Calculated properties

| crystal | symmetry | system | functional | remark | result |
|---|---|---|---|---|---|
| AlC | No. 194 | - | rev-vdW-DF2 | - | calculated band gap 0.00 eV |
| CdPbSeTe | No. 160 | - | DFT-HSE06 | - | calculated smallest direct gap 1.256 eV |
| GaIn2PAs2 | No. 71 | at a pressure of 2 GPa | PET-OMAD-S (machine-learned potential) | - | volume 20.1 Å³ per atom |
| Hg4SSe2Te | No. 8 | - | DFT-r2SCAN | - | density 7.717 g/cm³; mean distance to the nearest neighbour 2.646 Å; lattice constant a 14.61 Å; lattice constant b 4.408 Å; lattice constant c 7.605 Å; β of the conventional cell 100.3 ° |
| MoWSTe3 | No. 156 | - | rev-vdW-DF2 | - | lattice constant a 3.436 Å; lattice constant c 13.67 Å; density 8.257 g/cm³; mean distance to the nearest neighbour 2.634 Å |
| Li6V2O7 | C2/m | - | PBE+U | - | largest spin moment on one atom 0.980 μB |
| Na3AsS3 | No. 161 | - | PET-MAD-S 1.6 (machine-learned potential) | without LO-TO splitting | highest zone-center phonon frequency 356 cm⁻¹ |
| AlGaIn2P4 | No. 160 | - | DFT-PBE | - | mean electron effective mass 0.10 electron masses |